Calculated properties

When TiAlTa2O8 in P2 is calculated with MACE-MPA-0 (machine-learned potential) (remark: without LO-TO splitting), the highest Γ-point phonon frequency is 726 cm^-1.